DFT results

InAlSb2 [P3m1], (0001) biaxial strain, ε∥ = +2.4%, ε⊥ = 0; DFT-PBE; mean distance to the closest neighbouring atom: 2.780 Å; minimum first-shell distance around Al: 2.725 Å; largest Al–ligand distance in the first coordination shell: 2.802 Å
B2 TiRu [Pm-3m], at 4 GPa; PBEsol+SOC; DOS near EF (about ±0.2 eV): 0.260 states/eV per atom; average band velocity magnitude at EF: 7.015 10⁵ m/s
TmHg [Pm-3m]; DFT-PBEsol; net magnetization: 0.63 Bohr magnetons per atom
HfZr2S3Se3 [P3m1], -4.5% [11-20] uniaxial strain, lateral dimensions fixed; r2SCAN+D3(BJ); mean distance to the closest neighbouring atom: 2.567 Å; minimum first-shell distance around Zr: 2.532 Å; largest Zr–ligand distance in the first coordination shell: 2.698 Å
Ru3Fe2AlO9 [Cmmm]; DFT-PBEsol (remark: not the ground state; doubtful); E_form: -0.61 eV/atom
CuPt-ordered In2AsSb, (11-20)-plane biaxial strain: +0.8%; DFT-PBEsol; perpendicular strain ε⊥ along the (11-20) normal: -0.580 %
InGaAlN3 [Cm]; PET-OMAD-S+D3(BJ) (machine-learned potential); Hill-averaged shear modulus GH: 81.04 GPa; E_Hill: 210.5 GPa; Poisson's ratio (Voigt–Reuss–Hill average): 0.298; Vickers hardness predicted by an empirical model: 12.24 GPa; vL (polycrystal): 6.963 km s⁻¹; transverse sound velocity vt of the polycrystalline aggregate: 3.732 km s⁻¹
marcasite-type RuAs2 [Pnnm]; DFT-PBEsol (remark: without LO-TO splitting); highest-frequency Γ mode without LO–TO splitting: 306 1/cm
InGaAlP3 [P3m1]; DFT-PBEsol (remark: doubtful); static dielectric constant κ: 12.5
CuCo2Ge2 [Pmma], -1.6% biaxial strain in the (100) plane; DFT-PBE; volume per atom: 12.7 Å³/atom
Tl2ZnCl4 [P2_1]; HSE06@PBE; theoretical minimum vertical band gap: 4.950 eV
Li2Mn3GaO8 [R-3m], at 8 GPa; DFT (r2SCAN); volume strain εV: -4.681 %
HfZr2VO8 [Amm2]; DFT-PBEsol; net magnetization: 0.08 Bohr magnetons per atom
TiSiTe2 [Pmm2], at 4.5 GPa; DFT (r2SCAN); electronic density of states at the Fermi level N(EF): 0.462 states/eV per atom
Ni2SnBi [P-6m2]; DFT (r2SCAN); DOS near EF (about ±0.4 eV): 0.526 states/eV per atom
hexagonal La2O3 [P-3m1], -2.4% biaxial strain in the (0001) plane; PET-OMat-S+D3(BJ) (machine-learned potential); energy relative to the unstrained structure: 13.88 meV/atom; avg. in-plane stress (+ = tension): -5.774 GPa
LaPb2TaO6 [Pmm2]; RPBE; electron band mass: 0.43 m_0
Li5ZrNAs2 [P4/mmm]; DFT-PBEsol; E_form: -0.79 eV/atom
Sn2HfSiO8 [Cmm2]; DFT (LDA); electron band mass: 0.31 m_0
Sn2HfRuO6 [Fm-3m]; WC; net magnetization: 0.20 Bohr magnetons per atom
CdI2-type PtO2, (0001)-plane biaxial strain: +1.2%; DFT (LDA); lowest optical phonon frequency at Γ (imaginary shown as negative): 512.8 1/cm
Ge2Si5C5 [P3m1]; DFT (LDA); DOS near EF (about ±0.4 eV): 0.210 states/eV per atom
KNbO2S [P4mm], (001)-plane biaxial strain: +1.5%; rSCAN; theoretical minimum vertical band gap: 2.142 eV
NbCu [P4/nmm]; DFT-PBE; theoretical density: 8.379 g/cm³; mean distance to the closest neighbouring atom: 2.677 Å; a: 3.299 Å; unit-cell parameter c: 5.698 Å; average distance from the Nb site to its 14 nearest neighbors: 2.933 Å